DFT results

We ran r2SCAN with HSE06 band edges on a WIr/Ge(110) Schottky junction (remark: this method failed its lab check) and found that its electron injection barrier is 0.53 eV and its hole injection barrier is 0.12 eV.

When Imma Zn2SnO4(010) [spinel (110)] with a P4/mmm TiAlN2(001) [rock salt (100)] overlayer is calculated with r2SCAN+rVV10 (remark: this method failed a lab check: work of separation), the work of interfacial separation is 3.67 J/m^2.